Calculated properties

Q: What does strained cells' levels (r²SCAN, without spin-orbit coupling) give for LiZn2F5 [C2/c, monoclinic] (temperature: 900, bands: hse06, carriers: electrons, doping: 19)?
A: The deformation potential constant E1 for electrons is 3.1 eV.

Q: What does r²SCAN-L give for CoC6N6H3 [P-31m]?
A: The mean ¹³C NMR chemical shielding is 37.7 ppm and the ¹³C chemical shielding spread among crystallographic sites is 0 ppm.

Task: estimate the r2SCAN result for Cu2InBS4 [I-42m, tetragonal].
Answer: net magnetization 0.0 Bohr magnetons per atom

Task: estimate the r2SCAN result for a (1 1 1)-oriented surface of Ba2Ru3O8 [C2/m, monoclinic].
Answer: surface energy γ 0.8 J/m^2

Q: What does r²SCAN+D4 give for Cd(H2PO2)2 [C2/c, monoclinic]?
A: The crystallographic density Dx is 3.10 g/cm³ and the energy relative to competing phases is 47 meV/atom.

Task: estimate the a photodiode's simulation (drift-diffusion, with HSE06's gap and AMSET on r²SCAN's bands) result for HgIn2O4 [Fd-3m, cubic].
Answer: photodiode 3 dB bandwidth 9.09 GHz, bandwidth × quantum efficiency 9.09 GHz, saturation current density J_sat 533.9 A/cm² and QE at 355 nm 100 %

Q: What does r²SCAN0 give for YSnF7 [P21, monoclinic]?
A: The calculated smallest valence-to-conduction band separation at the same k-point is 9.05 eV, the crystallographic density Dx is 4.26 g/cm³ and the energy relative to competing phases is 7 meV/atom.

Task: estimate the r2SCAN result for PuNi2Ge2 [I4/mmm, tetragonal].
Answer: crystallographic density Dx 10.32 g/cm³, energy relative to competing phases 13 meV/atom, cohesive energy of the solid 4.64 eV/atom and total DOS at the Fermi energy 1.00 per eV per atom

Task: estimate the PBEsol result for TiTa2Nb2 [R-3m].
Answer: logarithmic average phonon frequency ω_log with spin-orbit coupling 14.4 meV, clean-limit London penetration depth with spin-orbit coupling 54 nm, clean-limit coherence length with SOC 15 nm, superconducting gap anisotropy on the Fermi surface including spin-orbit coupling 19 % and product λ⟨ω²⟩ of EPC constant and mean square phonon frequency (SOC included) 327 meV²

Q: What does HSE06 give for TlCuTiSe3 [P21/m, monoclinic]?
A: The calculated smallest valence-to-conduction band separation at the same k-point is 1.05 eV, the crystallographic density Dx is 6.56 g/cm³ and the energy relative to competing phases is 17 meV/atom.

Task: estimate the strained cells' stresses (r²SCAN) result for AgInS2 [Pna21] (temperature: 600, bands: hse06, carriers: electrons, doping: 19).
Answer: longitudinal modulus M passed to AMSET 78 GPa

Task: estimate the G0W0 with spin-orbit coupling result for LaAuO3 [Pbcm, orthorhombic].
Answer: calculated band gap 3.6 eV